First-principles data

With r2SCAN+rVV10 with HSE06 band edges, we obtain for Ga vacancy in Ga2GeTe (space group I-42d) (in the growth that favours it most) (remark: further charges may be stable) a formation energy at the VBM for charge state +1 of 2.34 eV, a formation energy at the VBM for charge state -1 of 2.39 eV, a formation energy at the VBM for charge state -2 of 3.00 eV and a formation energy at the VBM for charge state -3 of 3.90 eV.
Calculations on a silicon-site vacancy in Al2Si2O7 (space group C2/c) with DFT-HSE06 (remark: further charges may be stable) yield an E(-3/-4) - E_VBM of 5.02 eV and an E_CBM - E(-3/-4) of 2.17 eV.
With DFT-r2SCAN, we obtain for the (40-1) facet of MgNb3O8 (space group Cm) (0.5 O (out of 2 O) termination above O, from the bulk band edges) an ionization energy of 4.33 eV.
With r2SCAN with HSE06 band edges, we obtain for a chlorine substitutional on oxygen in ordered Mg0.5Zn0.5O (space group P3m1) (site at 0 0 0.61, multiplicity 1, Wyckoff letter a) an E(+1/0) - E_VBM of 3.46 eV and an E_CBM - E(+1/0) of 0.08 eV.